DFT results

- TiN: the TiN(001) surface with 1 Al and 2 H added, structure 5fe7a7: PBEsol energy from the start -6.77 eV
- Si: silicon with 2 B and 1 N added, and 2 Si removed, in charge state −1, structure 396daa: PBEsol energy from the start -0.37 eV
- SiC: 4H-SiC with 1 Al and 2 C added, and 2 Si removed, in charge state −1, structure 9f6bad: PBEsol energy from the start -0.21 eV
- MgO: MgO with 2 B and 1 C added, and 1 Mg removed, in charge state −2, structure 1a406a: PBEsol energy from the start -5.66 eV
- HfO2: monoclinic HfO2 with 1 Si added, and 1 Hf and 2 O removed, in charge state +2, structure 55811d: DFT-r2SCAN energy from the start -0.30 eV
- SiO2: α-quartz with 1 B added, and 1 O and 1 Si removed, in charge state −1, structure 7a5c55: PBEsol energy from the start -4.25 eV
- AlN: AlN with 1 C, 1 Si and 2 H added, and 1 Al and 1 N removed, structure cc6be1: DFT-r2SCAN energy from the start -1.16 eV
- GaN: GaN with 1 C, 1 Mg and 1 H added, and 1 Ga and 1 N removed, in charge state −1, structure 3ad5d5: PBEsol energy from the start -1.43 eV
- InSe: monolayer InSe with 3 O and 1 Se added, structure fdc038: PBEsol energy from the start -0.23 eV
- Ru: the Ru(0001) surface with 2 O and 1 H added, structure 2858a2: PBEsol energy from the start -0.36 eV
- In2O3: In2O3 with 1 N and 2 H added, in charge state −1, structure 7d0199: PBEsol energy from the start -3.75 eV